DFT results

1L NbOClI (NbOI2 prototype) with alternating Cl and I bridges and Cl-bridged metal dimers, geometry optimization started from a polar phase by DFT (r2SCAN) (remark: not checked against measurements) -> lattice constant along the metal-oxygen chain axis 3.894 Å, lattice constant along the halogen-bridged axis 7.214 Å, thickness between its outer atomic planes 3.91 Å, metal dimerization (long minus short metal-metal distance across the halogen bridges) 1.327 Å, in-plane 2D polarization 138 pC/m, effective charge of a metal atom over its polar displacement 9.5 e
NbOI2-structured monolayer TiOBr2, geometry optimization started from a polar phase by DFT (PBEsol) (remark: not checked against measurements) -> lattice constant along the metal-oxygen chain axis 3.748 Å, lattice constant along the halogen-bridged axis 7.225 Å, thickness between its outer atomic planes 3.62 Å, metal dimerization (long minus short metal-metal distance across the halogen bridges) 0.000 Å, in-plane 2D polarization 193 pC/m, effective charge of a metal atom over its polar displacement 9.4 e